DFT (r2SCAN) run on Co2AuTe4 [#227] finished: calculated band gap in the presence of spin-orbit coupling = 0.00 eV
DFT (r2SCAN) run on LaPdPtIn [#160] finished: average Bader charge of La = 1.60 e, average Bader charge of Pd = -0.79 e, average Bader charge of Pt = -1.28 e, average Bader charge of In = 0.46 e
DFT (r2SCAN) run on V5Mn4Rh [#123] finished: absorptive part ε2 of the interband dielectric function averaged from 800 to 2500 nm = 35
r²SCAN+U run on Cs2UI5Cl [#107] finished: average Bader volume per Cs atom = 44.0 Å^3, average Bader volume per U atom = 21.1 Å^3, average Bader volume per I atom = 54.2 Å^3, average Bader volume per Cl atom = 39.7 Å^3
DFT (r2SCAN) run on K2TeF6 [P31c] finished: energy offset between the first and second valence bands = 0.00 eV
GW (G0W0@HSE06) run on Cu2HgSnTe3Se [#8] finished: quasiparticle weight at the valence band maximum = 0.72, quasiparticle residue at the bottom of the conduction band = 0.75
r²SCAN+rVV10 shifted to the HSE06 gap run on FrLiMgS2 [#119] finished: ordinary refractive index at 589 nm = 2.05, refractive index for 589 nm light polarised parallel to the c-axis = 2.04
r²SCAN+rVV10 run on Na2PbHfCl8 [#10] finished: principal component of the electric field gradient at the hafnium site = -4.29 ×10²¹ V/m², quadrupole asymmetry parameter for hafnium = 0.30, abs(CQ) for Hf = 349 MHz, frequency of the uppermost Hf NQR line = 74.2 MHz
r²SCAN+rVV10 run on BaRhAuSb2 [P4/nmm] finished: hyperbolic bandwidth = 0.00 eV, absorptive part ε2 of the interband dielectric function averaged from 800 to 2500 nm = 22
DFT (r2SCAN) run on NiIr3 [#123] finished: absorptive part ε2 of the interband dielectric function averaged from 800 to 2500 nm = 82
r²SCAN+rVV10 run on AuSnTe [#31] finished: formation energy per atom = -0.17 eV/atom
DFT (r2SCAN) run on RhPd12Ag3 [P4/mmm] finished: dNN(Pd–Pd) = 2.74 angstrom, NN Rh–Pd separation = 2.74 angstrom, NN Pd–Ag separation = 2.78 angstrom
r²SCAN+rVV10 run on Pb2BrCl3 [P3m1] finished: occupied Cl 3p band centre relative to the VBM = -1.90 eV
hybrid DFT (HSE06) run on RbMnPuSe3 [#11] finished: calculated Eg = 2.10 eV
r²SCAN with spin–orbit coupling run on CsP4N7 [#62] finished: valence-band spin splitting = 0.00 meV, VB spin-splitting coefficient α = 0.00 eV Å, conduction-band spin splitting Δc = 0.00 meV, coefficient α of the linear-in-k spin splitting in the conduction band = 0.00 eV Å
r²SCAN+rVV10 run on MgMo6Te6 [#12] finished: elastic stiffness C46 = 7.4 GPa